[PET-MAD (a learned potential)] second configuration of the (10-14) grain boundary in ruthenium with sulfur substituted at both the open site and the compressed site: segregation energy normalised per defect = -1.01 eV, GB energy = 0.429 J/m2, excess volume Vex = 0.914 Å
[PET-MAD (a learned potential)] a (10-14) grain boundary in Ru with F for its tight atom: segregation energy normalised per defect = -2.03 eV, GB energy = 0.376 J/m2, excess volume Vex = 0.567 Å